{"formula": "rubidium europium iridium hydride (RbEuIrH6)", "sg": "F-43m", "xc": "r2SCAN", "n(Rb 4p) per atom summed over filled states": 6.0, "normalized first moment of the occupied Rb 4p projected density of states about the VBM [eV]": -11.71, "n(Eu 5d) per atom summed over filled states": 1.1, "normalized first moment of the occupied Eu 5d projected density of states about the VBM [eV]": -4.59, "n(Eu 4f) per atom summed over filled states": 7.0, "normalized first moment of the occupied Eu 4f projected density of states about the VBM [eV]": -0.04}
{"formula": "Rh3GeB", "sg": "P4/mbm", "xc": "r2SCAN", "n(B 2p) per atom summed over filled states": 2.3, "occupied B 2p band center relative to the Fermi level [eV]": -4.99}
{"formula": "potassium silver cadmium bromide (K3Ag3CdBr8)", "sg": "R-3m", "xc": "r2SCAN+rVV10", "n(Br 4p) per atom summed over filled states": 5.7, "normalized first moment of the occupied Br 4p projected density of states about the VBM [eV]": -2.13}
{"formula": "Zr4Nb2In3C3", "sg": "C2/c", "xc": "r2SCAN", "n(In 5p) per atom summed over filled states": 2.2, "occupied In 5p band center relative to the Fermi level [eV]": -2.64, "n(C 2p) per atom summed over filled states": 3.2, "occupied C 2p band center relative to the Fermi level [eV]": -3.82}
{"formula": "lutetium tantalum oxide (LuTa3O9)", "sg": "Pnma", "xc": "r2SCAN", "n(Lu 5d) per atom summed over filled states": 1.1, "normalized first moment of the occupied Lu 5d projected density of states about the VBM [eV]": -3.33, "n(Lu 4f) per atom summed over filled states": 14, "normalized first moment of the occupied Lu 4f projected density of states about the VBM [eV]": -2.40, "n(Ta 5d) per atom summed over filled states": 2.3, "normalized first moment of the occupied Ta 5d projected density of states about the VBM [eV]": -4.36}
{"formula": "magnesium niobium iridium antimonide (MgNb2Ir3Sb3)", "sg": "Cc", "xc": "r2SCAN", "n(Sb 5p) per atom summed over filled states": 3.6, "normalized first moment of the occupied Sb 5p projected density of states about the VBM [eV]": -3.81}
{"formula": "ordered Cs2Rb0.5Na0.5Bi", "sg": "P-6m2", "xc": "r2SCAN+rVV10", "n(Bi 6p) per atom summed over filled states": 4.7, "normalized first moment of the occupied Bi 6p projected density of states about the VBM [eV]": -0.51}
{"formula": "cesium silver uranium selenide (CsAgUSe3)", "sg": "Cmcm", "xc": "r2SCAN+rVV10", "n(Cs 5p) per atom summed over filled states": 6.0, "normalized first moment of the occupied Cs 5p projected density of states about the VBM [eV]": -8.80, "n(Ag 4d) per atom summed over filled states": 9.7, "normalized first moment of the occupied Ag 4d projected density of states about the VBM [eV]": -4.48, "n(U 6d) per atom summed over filled states": 2.4, "n(U 5f) per atom summed over filled states": 2.9}
{"formula": "CoVBr6", "sg": "C2/m", "xc": "r2SCAN+U+rVV10", "n(Co 3d) per atom summed over filled states": 7.3, "normalized first moment of the occupied Co 3d projected density of states about the VBM [eV]": -3.45, "n(V 3d) per atom summed over filled states": 3.5, "normalized first moment of the occupied V 3d projected density of states about the VBM [eV]": -2.39, "n(Br 4p) per atom summed over filled states": 5.3, "normalized first moment of the occupied Br 4p projected density of states about the VBM [eV]": -1.96}
{"formula": "strontium nickel tin nitride (Sr2Ni2Sn2N)", "sg": "C2/m", "xc": "r2SCAN", "n(N 2p) per atom summed over filled states": 4.4, "occupied N 2p band center relative to the Fermi level [eV]": -4.45}
{"formula": "CH3CeO7S", "sg": "P41", "xc": "r2SCAN+U", "n(C 2p) per atom summed over filled states": 1.9, "normalized first moment of the occupied C 2p projected density of states about the VBM [eV]": -7.90, "n(S 3p) per atom summed over filled states": 1.2, "normalized first moment of the occupied S 3p projected density of states about the VBM [eV]": -8.12, "n(O 2p) per atom summed over filled states": 4.8, "normalized first moment of the occupied O 2p projected density of states about the VBM [eV]": -4.99}
{"formula": "Ba2IrAuN", "sg": "P4/mmm", "xc": "r2SCAN+rVV10", "n(Ba 5p) per atom summed over filled states": 5.9, "occupied Ba 5p band center relative to the Fermi level [eV]": -13.76, "n(Ir 5d) per atom summed over filled states": 7.8, "occupied Ir 5d band center relative to the Fermi level [eV]": -2.81, "n(Au 5d) per atom summed over filled states": 9.8, "occupied Au 5d band center relative to the Fermi level [eV]": -4.54}
{"formula": "Sc-Rh-Sn compound Sc4Rh7Sn6", "sg": "Im-3m", "xc": "r2SCAN", "n(Sc 3d) per atom summed over filled states": 1.7, "occupied Sc 3d band center relative to the Fermi level [eV]": -2.19, "n(Rh 4d) per atom summed over filled states": 8.4, "occupied Rh 4d band center relative to the Fermi level [eV]": -2.43, "n(Sn 5s) per atom summed over filled states": 1.3, "occupied Sn 5s band center relative to the Fermi level [eV]": -7.99}
{"formula": "CdHf2TeO8", "sg": "Cmmm", "xc": "r2SCAN", "n(Te 5p) per atom summed over filled states": 1.2, "normalized first moment of the occupied Te 5p projected density of states about the VBM [eV]": -5.94, "n(O 2p) per atom summed over filled states": 5.0, "normalized first moment of the occupied O 2p projected density of states about the VBM [eV]": -2.68}
{"formula": "La2Pt4AlSi3", "sg": "P-4m2", "xc": "r2SCAN", "n(La 5d) per atom summed over filled states": 2.2, "occupied La 5d band center relative to the Fermi level [eV]": -2.88, "n(La 4f) per atom summed over filled states": 0.2, "occupied La 4f band center relative to the Fermi level [eV]": -2.38, "n(Pt 5d) per atom summed over filled states": 8.9, "occupied Pt 5d band center relative to the Fermi level [eV]": -4.12}
{"formula": "ordered NaMg0.5Zn0.5Bi", "sg": "Ibam", "xc": "r2SCAN+rVV10", "n(Zn 3d) per atom summed over filled states": 10, "normalized first moment of the occupied Zn 3d projected density of states about the VBM [eV]": -7.48, "n(Bi 6s) per atom summed over filled states": 1.8, "normalized first moment of the occupied Bi 6s projected density of states about the VBM [eV]": -10.88, "n(Bi 6p) per atom summed over filled states": 4.7, "normalized first moment of the occupied Bi 6p projected density of states about the VBM [eV]": -2.19}
{"formula": "Rb3NpO4(OH)2·H2O", "sg": "P21/c", "xc": "r2SCAN", "n(O 2p) per atom summed over filled states": 4.7, "normalized first moment of the occupied O 2p projected density of states about the VBM [eV]": -2.12, "n(H 1s) per atom summed over filled states": 0.3, "normalized first moment of the occupied H 1s projected density of states about the VBM [eV]": -5.83}
{"formula": "americium zirconium oxide (Am2Zr2O7)", "sg": "Fd-3m", "xc": "r2SCAN", "n(O 2p) per atom summed over filled states": 4.9, "normalized first moment of the occupied O 2p projected density of states about the VBM [eV]": -4.09}
{"formula": "europium bismuth niobium oxide (Eu2BiNbO6)", "sg": "C2/m", "xc": "r2SCAN", "n(Eu 5d) per atom summed over filled states": 0.8, "normalized first moment of the occupied Eu 5d projected density of states about the VBM [eV]": -5.54, "n(Eu 4f) per atom summed over filled states": 6.9, "normalized first moment of the occupied Eu 4f projected density of states about the VBM [eV]": -0.15, "n(Bi 6s) per atom summed over filled states": 1.7, "normalized first moment of the occupied Bi 6s projected density of states about the VBM [eV]": -10.50}
{"formula": "manganese oxide (MnO2)", "sg": "R-3m", "xc": "r2SCAN+U+rVV10", "n(Mn 3d) per atom summed over filled states": 4.8, "normalized first moment of the occupied Mn 3d projected density of states about the VBM [eV]": -3.85, "n(O 2p) per atom summed over filled states": 4.8, "normalized first moment of the occupied O 2p projected density of states about the VBM [eV]": -2.88}
{"formula": "scandium palladium antimonide (Sc3Pd12Sb)", "sg": "P4/mmm", "xc": "r2SCAN", "n(Sb 5p) per atom summed over filled states": 3.0, "occupied Sb 5p band center relative to the Fermi level [eV]": -4.96}
{"formula": "yttrium telluride (Y4Te7)", "sg": "P-42m", "xc": "r2SCAN+rVV10", "n(Y 4d) per atom summed over filled states": 2.0, "n(Te 5s) per atom summed over filled states": 1.7, "occupied Te 5s band center relative to the Fermi level [eV]": -11.83, "n(Te 5p) per atom summed over filled states": 4.5, "occupied Te 5p band center relative to the Fermi level [eV]": -3.48}
{"formula": "CaMnCoGe2", "sg": "I-4m2", "xc": "r2SCAN", "n(Mn 3d) per atom summed over filled states": 5.7, "occupied Mn 3d band center relative to the Fermi level [eV]": -2.98, "n(Co 3d) per atom summed over filled states": 7.9, "occupied Co 3d band center relative to the Fermi level [eV]": -1.88, "n(Ge 4s) per atom summed over filled states": 1.5, "occupied Ge 4s band center relative to the Fermi level [eV]": -9.08}
{"formula": "ZnGa4", "sg": "P-421c", "xc": "r2SCAN", "n(Zn 3d) per atom summed over filled states": 9.9, "occupied Zn 3d band center relative to the Fermi level [eV]": -7.74, "n(Ga 4s) per atom summed over filled states": 1.3, "occupied Ga 4s band center relative to the Fermi level [eV]": -5.64, "n(Ga 4p) per atom summed over filled states": 2.0, "occupied Ga 4p band center relative to the Fermi level [eV]": -4.03}